First-principles data

W4Mo4Cr (space group Fmmm) by DFT (r2SCAN) => bulk modulus 291 GPa
GaNi2Y2 (space group #71) by DFT (r2SCAN) => mean Bader charge (Y) 1.53 e, mean Bader charge (Ni) -1.11 e, mean Bader charge (Ga) -0.83 e
Ru2TaZn (space group #225) by DFT (r2SCAN) => states at the Fermi level per eV per atom of its element (Ta 5d) 0.44, states at the Fermi level per eV per atom of its element (Ru 4d) 1.11, states at the Fermi level per eV per atom of its element (Zn 3d) 0.034
YCrTaO6 (space group P-31c) by r2SCAN+U => site moments (Cr) 1.72 μB
CoIrLaO6Ra (space group #1) by r2SCAN+U => sizes of spin moments (with spin-orbit coupling, Co) 2.59 μB, sizes of spin moments (with spin-orbit coupling, Ir) 0.69 μB
Ca3MgSi2O8 (space group C2/c) by DFT (r2SCAN) => mean Bader charge (Ca) 1.62 e, mean Bader charge (Mg) 1.77 e, mean Bader charge (Si) 3.30 e, mean Bader charge (O) -1.65 e
OPuSe2Sn (space group #129) by r2SCAN+rVV10 => electrons per atom (filled shells, Sn 5p) 1.5, band centre from the Fermi level (filled shells, Sn 5p) -3.75 eV, electrons per atom (filled shells, O 2p) 4.7, band centre from the Fermi level (filled shells, O 2p) -4.80 eV, electrons per atom (filled shells, Se 4p) 4.5, band centre from the Fermi level (filled shells, Se 4p) -3.06 eV
Cl4InLi (space group #12) by r2SCAN + SOC => valence spin splitting 0.00 meV, valence spin splitting coefficient α 0.00 eV Å, conduction spin splitting 0.00 meV, conduction spin splitting coefficient α 0.00 eV Å
Y2Cu(SO4)2(TeO3)2 (space group P-1) by DFT (r2SCAN) => electron density of states mass 19 m_e, effective density of conduction states at 300 K 2.1e+21 per cm³, distance to the next conduction band of its spin 2.08 eV, hole density of states mass 18 m_e, effective density of valence states at 300 K 1.9e+21 per cm³, distance to the next valence band of its spin 0.29 eV
SrPbGeO5 (space group C2/c) by DFT (r2SCAN) => electrons per atom (filled shells, Pb 6s) 0.9, band centre from the valence band top (filled shells, Pb 6s) -6.86 eV, electrons per atom (filled shells, Pb 6p) 0.9, band centre from the valence band top (filled shells, Pb 6p) -3.25 eV, electrons per atom (filled shells, Ge 4s) 0.6, band centre from the valence band top (filled shells, Ge 4s) -6.38 eV
hexagonal BaO3Tc by DFT (r2SCAN) => bulk over shear modulus 1.89, longitudinal sound speed 5.88 km/s, transverse sound speed 3.27 km/s, mean sound speed 3.64 km/s, Debye temperature 455 K, minimum lattice thermal conductivity 1.2 W/(m K)
potassium tetraperoxoniobate (K3Nb(O2)4) (space group #121) by hybrid DFT (HSE06) => calculated band gap 4.63 eV